LaCu2GeSi (space group I4mm, tetragonal) was studied in vdW-DF3-opt2, where its ΔH_f equals -0.59 eV/atom.
Fr2AgAsCl6 (space group Fm-3m, cubic) was studied in HSE06 hybrid DFT, where its calculated energy gap equals 2.19 eV.
Rb2NbSeBr3F2 (space group Fmm2, orthorhombic) was studied in HISS, where its calculated energy gap equals 3.01 eV.
Within r2SCAN meta-GGA, ordered SrSe0.8Te0.2 (space group Immm, orthorhombic) (under uniaxial strain of +1.2% in the [001] direction) is found to have a longest Te–neighbour distance in the first coordination sphere of 3.305 Å and an average strain perpendicular to the loading direction of -0.303 %.
Within DFT-LDA, Au2Al (space group I4/mcm, tetragonal) is found to have a ΔH_f of -0.29 eV/atom. As measured, Au2Al (phase not stated) has a formation enthalpy of -25 kcal/mol (298 K).
ZrAgGa (space group P-6m2, hexagonal) was studied in PET-OMAD-S (machine-learned potential), where its Voigt–Reuss–Hill shear modulus equals 46.84 GPa, its aggregate Young's modulus Y (VRH) equals 122.7 GPa, its single-crystal elastic constant C11 equals 199.5 GPa, its single-crystal elastic constant C12 equals 79.50 GPa, its single-crystal elastic constant C13 equals 85.16 GPa and its single-crystal elastic constant C33 equals 111.7 GPa.
Within TM, CaMgCu (space group I4mm) is found to have a volume of 21.6 Å^3/atom.
Rb2ZnSiTe4 (space group I-42m, tetragonal) was studied in r2SCAN meta-GGA, where its volume equals 34.3 Å^3/atom.